DFT results

Crystal  Method  Remark  Result
film of P6₃/mmc samarium(0001) on Fm3̄m barium fluoride (111)  r²SCAN+rVV10 with HSE06 band edges  this method failed a lab check: a barrier's change between two metals on one substrate; 4f levels left out  n-SBH 1.37 eV; p-SBH 7.47 eV
Pm-3m MgAu(111) on Pa-3 RuTe2(111), fit 3  r²SCAN+rVV10 with HSE06 band edges  this method failed a lab check: a barrier's change between two metals on one substrate  n-SBH -0.495 eV; p-SBH 1.20 eV
Pt on InAlAs2(001)  r²SCAN with HSE06 band edges  this method failed a lab check: a barrier's change between two contacts on one III–V crystal; this method failed a lab check: a barrier's change between two nitrides or other such compounds on Si or Ge  n-SBH 0.580 eV; p-SBH 0.780 eV
film of I4/mmm indium(110) on Cmcm indium(I) iodide (111), coincidence cell 3  r²SCAN+rVV10 with HSE06 band edges  this method failed a lab check: a barrier's change between two metals on one substrate  n-SBH 0.814 eV; p-SBH 0.602 eV
film of Fm3̄m gold(110) on Ima2 barium indate (100)  r²SCAN+rVV10 with HSE06 band edges  this method failed a lab check: a barrier's change between two metals on one substrate  n-SBH 1.29 eV; p-SBH 0.892 eV
Td-WTe₂ contact to ML germanium selenide  r²SCAN+rVV10 with HSE06 band edges  this method failed a lab check: a barrier's change between two contacts, against spectra  n-SBH 1.43 eV; p-SBH 0.444 eV
Fm-3m Al(100) on I-42d CaGeN2(001)  r²SCAN+rVV10 with HSE06 band edges  this method failed a lab check: a barrier's change between two metals on one substrate  n-SBH 1.89 eV; p-SBH 2.12 eV
film of Pbcn dimolybdenum carbide (010) on P2₁/m hafnium triselenide (001)  r²SCAN+rVV10 with HSE06 band edges  this method failed a lab check: a barrier's change between two metals on one substrate  n-SBH 0.0296 eV; p-SBH 0.797 eV
Ti5Si3 on CdS(000-1)  r²SCAN with HSE06 band edges  this method failed a lab check: a barrier's change between two contacts on one III–V crystal; this method failed a lab check: a barrier's change between two nitrides or other such compounds on Si or Ge  n-SBH 0.436 eV; p-SBH 1.73 eV
film of Fm3̄m tantalum nitride (100) on P6₃/mmc Zr₂N₂S(0001)  r²SCAN+rVV10 with HSE06 band edges  this method failed a lab check: a barrier's change between two metals on one substrate  n-SBH -0.104 eV; p-SBH 1.54 eV
film of Pm3̄n Nb₃Te(100) on Pca2₁ zirconia(100), coincidence cell 2  r²SCAN+rVV10 with HSE06 band edges  this method failed a lab check: a barrier's change between two metals on one substrate  n-SBH 0.902 eV; p-SBH 4.60 eV
Fm-3m Cu(110) on F-43m BN(110)  r²SCAN+rVV10 with HSE06 band edges  this method failed a lab check: a barrier's change between two metals on one substrate  n-SBH 2.70 eV; p-SBH 3.10 eV
Im-3m V(100) on P21/c ZrO2(110)  r²SCAN+rVV10 with HSE06 band edges  this method failed a lab check: a barrier's change between two metals on one substrate  n-SBH 0.955 eV; p-SBH 4.25 eV
monolayer MoTe2 on Al(100)  r²SCAN+rVV10 with HSE06 band edges  this method failed a lab check: a barrier's change between two contacts, against spectra  n-SBH 0.667 eV; p-SBH 0.709 eV
film of P6/mmm YCu₅(101̄0) on I4̄2m Ag₂BaGeS₄(110)  r²SCAN+rVV10 with HSE06 band edges  this method failed a lab check: a barrier's change between two metals on one substrate  n-SBH 0.0149 eV; p-SBH 1.61 eV
film of Fm3̄m nickel(100) on Pnma calcium titanate (010)  r²SCAN+rVV10 with HSE06 band edges  this method failed a lab check: a barrier's change between two metals on one substrate  n-SBH 0.533 eV; p-SBH 3.39 eV
film of Pm3̄n tungsten(100) on P4₂/nmc hafnium oxide (001)  r²SCAN+rVV10 with HSE06 band edges  this method failed a lab check: a barrier's change between two metals on one substrate  n-SBH 1.61 eV; p-SBH 4.70 eV
film of P6₃/mmc manganese bismuth (101̄0) on R3̄m aluminum carbide (0001)  r²SCAN+rVV10 with HSE06 band edges  this method failed a lab check: a barrier's change between two metals on one substrate  n-SBH 1.44 eV; p-SBH 0.699 eV
film of Pnma dinickel silicide (101) on P3̄m1 CaZn₂As₂(0001)  r²SCAN+rVV10 with HSE06 band edges  this method failed a lab check: a barrier's change between two metals on one substrate  n-SBH 0.798 eV; p-SBH 0.416 eV
film of Im3̄m tantalum(100) on I4/mmm calcium peroxide (001)  r²SCAN+rVV10 with HSE06 band edges  this method failed a lab check: a barrier's change between two metals on one substrate  n-SBH 4.78 eV; p-SBH 0.326 eV
chromium(110) on B-type pentoxide-structured niobium pentoxide (111)  r²SCAN+rVV10 with HSE06 band edges  -  n-SBH 0.376 eV
film of Im3̄m tantalum(110) on P2₁2₁2₁ BeO₂H₂(001), coincidence cell 3  r²SCAN+rVV10 with HSE06 band edges  this method failed a lab check: a barrier's change between two metals on one substrate  n-SBH 2.54 eV; p-SBH 5.06 eV
film of Fddd titanium digermanide (010) on P2₁/m zirconium trisulfide (001)  r²SCAN+rVV10 with HSE06 band edges  this method failed a lab check: a barrier's change between two metals on one substrate  n-SBH 0.173 eV; p-SBH 1.79 eV
Ru₂Si on top of aluminum phosphide (110)  r²SCAN with HSE06 band edges  this method failed a lab check: a barrier's change between two contacts on one III–V crystal; this method failed a lab check: a barrier's change between two nitrides or other such compounds on Si or Ge  n-SBH 0.535 eV; p-SBH 1.72 eV